Simulation summary

When SrCo2As2O8 (P-1) is calculated with r2SCAN+U, the mass-specific isochoric heat capacity at 298 K is 0.504 J/g·K.

We ran r²SCAN on CdSO4·H2O (P21/c) and found that its mass-specific isochoric heat capacity at 298 K is 0.572 J/g·K.

When Rb3I2Cl (P-3m1) is calculated with r2SCAN+rVV10, the mass-specific isochoric heat capacity at 298 K is 0.271 J/g·K.

We ran r2SCAN+rVV10 on In2S3 (P61) and found that its mass-specific isochoric heat capacity at 298 K is 0.349 J/g·K.

When Sn2ZnBeAs4 (I-42m) is calculated with r²SCAN, the mass-specific isochoric heat capacity at 298 K is 0.297 J/g·K.

When Zr2FeS4 (Cm) is calculated with r²SCAN, the mass-specific isochoric heat capacity at 298 K is 0.426 J/g·K.

We ran r2SCAN+rVV10 on TbKS2 (R-3m) and found that its mass-specific isochoric heat capacity at 298 K is 0.357 J/g·K.

We ran r2SCAN+U on CaV2O(PO4)2 (Pnma) and found that its mass-specific isochoric heat capacity at 298 K is 0.668 J/g·K.

We ran r2SCAN+U on V2MgO2F6 (P1) and found that its mass-specific isochoric heat capacity at 298 K is 0.786 J/g·K.

We ran r2SCAN+U on TiGa2CoO6 (R3) and found that its mass-specific isochoric heat capacity at 298 K is 0.550 J/g·K.

We ran r²SCAN on Ba3Nb2O18P4 (P-1) and found that its mass-specific isochoric heat capacity at 298 K is 0.457 J/g·K.

When Cr2ScRbO8 (C2/m) is calculated with r²SCAN, the mass-specific isochoric heat capacity at 298 K is 0.605 J/g·K.

When ZnPr2BaS5 (I4/mcm) is calculated with r²SCAN, the mass-specific isochoric heat capacity at 298 K is 0.325 J/g·K.

When CuAgAs2O6 (C2/c) is calculated with r²SCAN, the mass-specific isochoric heat capacity at 298 K is 0.462 J/g·K.

We ran r²SCAN on Mg2CaS3 (P-3m1) and found that its mass-specific isochoric heat capacity at 298 K is 0.735 J/g·K.

When Mn3PtO8 (R-3m) is calculated with r2SCAN+U+rVV10, the mass-specific isochoric heat capacity at 298 K is 0.423 J/g·K.

We ran r2SCAN+rVV10 on hydrophilite (CaCl2) and found that its mass-specific isochoric heat capacity at 298 K is 0.635 J/g·K.

When NbOI3 (C2) is calculated with r2SCAN+rVV10, the mass-specific isochoric heat capacity at 298 K is 0.233 J/g·K.

We ran r²SCAN on HfNd2S5 (Pnma) and found that its mass-specific isochoric heat capacity at 298 K is 0.292 J/g·K.

When VMnMg14O16 (P4/mmm) is calculated with r2SCAN+U, the mass-specific isochoric heat capacity at 298 K is 0.850 J/g·K.

We ran r²SCAN on NaSbO2 (C2/c) and found that its mass-specific isochoric heat capacity at 298 K is 0.472 J/g·K.

We ran r2SCAN+rVV10 on NiIn2Se4 (P1) and found that its mass-specific isochoric heat capacity at 298 K is 0.276 J/g·K.

When ordered Rb0.5K0.5BH4 (R-3m) is calculated with r²SCAN, the mass-specific isochoric heat capacity at 298 K is 0.936 J/g·K.

We ran r2SCAN+U on IrCoF6 (R-3) and found that its mass-specific isochoric heat capacity at 298 K is 0.448 J/g·K.

We ran r2SCAN+rVV10 on TeF4 (P212121) and found that its mass-specific isochoric heat capacity at 298 K is 0.511 J/g·K.

We ran r2SCAN+rVV10 on AgCSO3F3 (R-3) and found that its mass-specific isochoric heat capacity at 298 K is 0.582 J/g·K.

We ran r²SCAN on β-Mg3As2 (P-3m1) and found that its mass-specific isochoric heat capacity at 298 K is 0.518 J/g·K.

We ran r2SCAN+rVV10 on BiAgBaSe3 (P21/m) and found that its mass-specific isochoric heat capacity at 298 K is 0.212 J/g·K.

When Mg2AgF5 (Cmcm) is calculated with r²SCAN, the mass-specific isochoric heat capacity at 298 K is 0.669 J/g·K.

We ran r2SCAN+U on perovskite FeMn2SbO6 and found that its mass-specific isochoric heat capacity at 298 K is 0.509 J/g·K.

When NiAgF3 (Cmcm) is calculated with r2SCAN+U, the mass-specific isochoric heat capacity at 298 K is 0.493 J/g·K.

We ran r²SCAN on LaSF (P4/nmm) and found that its mass-specific isochoric heat capacity at 298 K is 0.362 J/g·K.